DFT (r2SCAN) gives a-InGaZnO (In:Ga:Zn = 1:3:6) with one O atom replaced by F (O site, host d(O–Zn) = 1.93, 1.98, 2.00, 2.11 Å, EF = E_CBM, μ = ½E(F2) and ½E(O2)) (remark: a learned potential made the glass; not checked against measurements; one site in one model) an energy required to form the defect in charge state +1 of -0.85 eV. RPBE//rev-vdW-DF2 gives Ni(CO) adsorbed on the Ni/Si termination of NiSi(111) (remark: the same calculation in rev-vdW-DF2 missed its lab check) a formation energy taking Ni(s), CH4(g), H2O(g) and H2(g) as the reference states of 0.61 eV. optB88-vdW//rev-vdW-DF2 gives NH2NH adsorbed on Mo(110) already carrying 2.7 CH2CHCH2 adsorbates per square nanometre (cell cross-section 1.12 nm^2) (remark: the same calculation in rev-vdW-DF2 missed its lab check on clean surfaces) an energy of formation from NH3(g) and H2(g) of 0.01 eV and a change in adsorbate binding energy from the clean surface (positive = weakened, negative = strengthened) of 0.41 eV. rev-vdW-DF2 gives Ru(dmbd)(CO)2 adsorbed on Al-terminated RuAl(100) (dmbd: 2,3-dimethylbutadiene) (remark: this method missed its lab check) a formation energy taking Ru(s), CH4(g), H2O(g) and H2(g) as the reference states of 6.96 eV. optB88-vdW//rev-vdW-DF2 predicts that the WHBr adsorbate on W(110) (remark: the same calculation in rev-vdW-DF2 missed its lab check) has a formation energy with respect to solid W and gas-phase HBr of -1.75 eV. HSE06 (relaxed in HSE06) gives self-trapped holes (a peroxide at charge +2) in amorphous Ga-Zn oxide (Ga:Zn = 1:1) (on atoms within a few Å of an O site at the top of the valence band, originally bonded to Zn at 1.89 Å, Zn at 1.90 Å, Zn at 1.91 Å, Fermi level at the conduction band minimum, against the perfect film) (remark: a learned potential made the glass; not checked against measurements, and a related check on crystals missed; one site in one model; a lower form of another sort isn't counted) an energy required to form the defect in charge state +1 of 2.55 eV. DFT (r2SCAN) gives an O vacancy near the interface of HfO2 on GaN(0001) (2.5 Å into the amorphous HfO2 from interface 1, the Ga face, (0001), of GaN against HfO2, at a site bonded to 3 Hf, Fermi level at the VBM of GaN, against O2 molecules) (remark: one site in one model; not checked against measurements) a formation energy of the +1 charge state of 2.57 eV. rev-vdW-DF2 gives surface-bound SiH3SiH2 on (210)-oriented TiSi (silicon termination, axial lengths b < c < a) (remark: this method missed its lab check) an energy of formation from SiH4(g) and H2(g) of -1.88 eV. r²SCAN+rVV10//rev-vdW-DF2 gives CHCC adspecies on the Si-terminated (011) surface of PtSi (cell axes b < a < c) (remark: the same calculation in rev-vdW-DF2 missed its lab check) an energy of formation from CH4(g) and H2(g) of 5.88 eV. optB88-vdW//rev-vdW-DF2 predicts that SiI2OC(CH3)(CHC(CH3)(O)) adsorbed on Ru/Si-terminated CsCl-type RuSi(110) (remark: the same calculation in rev-vdW-DF2 missed its lab check) has an E_f vs. CH4(g), H2O(g), SiH4(g), HI(g) and H2(g) of 0.82 eV. r²SCAN+rVV10//rev-vdW-DF2 gives the CHCHCHCHCHCHO adsorbate on Rh(111) (remark: the same calculation in rev-vdW-DF2 missed its lab check; the slab's lower magnetic state isn't used) a reaction energy to form it from the gases CH4, H2O and H2 of 5.51 eV. hybrid DFT (HSE06) predicts that one extra H2O molecule (intact or dissociated into two OH groups) in low-density a-InGaZnO4 (5.24 g/cm³) (at a site beside a void where it rests at charge 0 as two hydroxyls, with O bonded to Zn at 2.11 Å, In at 2.19 Å, Zn at 2.23 Å, and O bonded to Zn at 1.95 Å, Zn at 1.95 Å, Fermi level at the conduction band minimum, against water vapour) (remark: a learned potential made the glass; not checked against measurements, and a related check on crystals missed; without dispersion; one site in one model) has an energy required to form the defect in charge state 0 of -0.99 eV.